When CsKPt2O4(010) (Amm2, orthorhombic) (7.6 Å slab) is calculated with DFT-r2SCAN, the surface energy γ is 0.17 J/m2. When Sr2Zn3Ga4Si (P-4m2, tetragonal) is calculated with WC, the DOS near EF (about ±0.4 eV) is 0.325 states/eV per atom. We ran DFT-PBEsol on the (101) surface of Nb4VGa3 (I4/mcm) (4.4 Å film) and found that its surface energy γ is 2.21 J/m2. We ran DFT-HSE06 on a neutral La-on-Sr antisite (La_Sr) in Sr2Ca3LaTe6 (C2/m, monoclinic) (pure-element reservoirs, 36-atom supercell) (remark: doubtful: it includes the strain energy of another functional's geometry) and found that its energy of formation is 0.51 eV. We ran DFT-PBEsol on a Sb-on-S substitution (Sb_S) (next to 3 Cd and 1 Mg) in Mg2Cd3HgS6 (Cm, monoclinic) (1 of 18 replaced) and found that its substitution energy is 2.96 eV. When Mn2Cl2BrI (Cm) is calculated with r2SCAN+rVV10, the largest on-site spin moment is 4.577 μB. We ran DFT-r2SCAN on a S-on-Cl substitution (S_Cl) (6-fold site) in RbCl2 (I4/mmm, tetragonal) (1 of 20 replaced) and found that its substitution energy is 2.35 eV. We ran DFT-r2SCAN on TlCdBr3(010) (Pnma, orthorhombic) (4.1 Å slab) and found that its ionization potential is 7.05 eV. When the (010) surface of Ga3Al3Sb2PAs3 (Cm) (6.1 Å film) is calculated with PBEsol+D3, the computed band gap is 0.34 eV. When MgCd4S5(11-20) (R3m, rhombohedral) (8.2 Å slab) is calculated with DFT (LDA), the EA is 4.17 eV. We ran optB88-vdW on La2RhPdGe4(110) (Amm2, orthorhombic) (7.7 Å slab) and found that its work function is 3.75 eV. When CaGa2Al2(100) (P4/nmm, tetragonal) (6.4 Å slab) is calculated with DFT-r2SCAN, the DOS near EF (about ±0.2 eV) is 0.439 states/eV per atom. We ran PET-OMat-S (machine-learned potential) on a Cr-on-Al substitution (Cr_Al) in γ-titanium aluminide (1 of 16 replaced) and found that its substitution energy is 1.02 eV. We ran DFT (LDA) on CaMgYZn(110) (P4mm, tetragonal) (7.6 Å slab) and found that its DOS near EF (about ±0.2 eV) is 1.024 states/eV per atom. We ran DFT-r2SCAN on Sc3RhGaAl2Sn2 (Amm2) and found that its a-axis lattice constant is 4.152 Å, its unit-cell parameter b is 12.02 Å, its c is 7.000 Å, its crystallographic density Dx is 5.691 g cm⁻³, its mean NN distance is 2.682 Å and its separation of the closest pair of atoms is 2.590 Å. We ran DFT-HSE06 on the (11-20) surface of CsPbTlBr6 (P312) (11.3 Å film) and found that its EA is 4.52 eV. We ran r2SCAN0 on Ba3SeTe2 (P-3m1, trigonal) and found that its computed band gap is 3.21 eV. When Ta2MoAl8Ni (P3m1, trigonal) is calculated with DFT-r2SCAN, the a-axis lattice constant is 5.107 Å, the c is 7.900 Å, the crystallographic density Dx is 6.815 g cm⁻³, the mean NN distance is 2.564 Å and the mean Ta–neighbor distance (16 nearest neighbors) is 2.940 Å. We ran DFT-PBEsol on the (110) surface of NbFeIrAl (F-43m) (8.6 Å film) (remark: doubtful) and found that its work function is 4.55 eV. We ran DFT-PBEsol on the (10-10) surface of Zr3O (R-3c) (4.8 Å film) and found that its DOS near EF (about ±0.2 eV) is 0.956 states/eV per atom. We ran DFT-r2SCAN on a neutral Sr-site vacancy (V_Sr) in Sr2Au4GaAl3 (P-4m2, tetragonal) (supercell size: 30 atoms) and found that its DOS near EF (about ±0.4 eV) is 0.450 states/eV per atom. We ran BEEF-vdW on the (010) surface of NbCuSn (Pnma) (7.8 Å film) and found that its work function is 4.37 eV. When an Al-on-Ni substitution (Al_Ni) in BaNi2As2O8 (R-3, rhombohedral) (1 of 8 replaced) is calculated with PBEsol+DMFT, the largest paramagnetic-state d-shell local moment at long times is 1.888 μB and the maximum instantaneous local moment of a d shell is 1.919 μB. We ran DD-r2SCANH on ZnSnO3 (R-3c) and found that its median of the energy distribution of optical transitions is 11.47 eV.